DFT results

La8GeP3Te4 [R-3m], I substituting for Te (site 1 of 2), 1 in 8 by PET-MAD-S 1.6 (machine-learned potential) => energy of substitution 0.61 eV